Simulation summary

A Ga-for-Ge substitution in triclinic GeH$_2$K$_3$NO$_3$ in #2 (1 in 4) was studied in PBEsol, where its calculated largest eigenvalue gap in the neighborhood of the Fermi level equals 3.068 eV and its calculated ε(lowest unoccupied) − ε(highest occupied) equals 0.149 eV.

The (100) facet of tetragonal GeS$_2$SiY$_4$ in #119 (5.6 Å film) was studied in r2SCAN+SOC, where its work function φ equals 3.54 eV.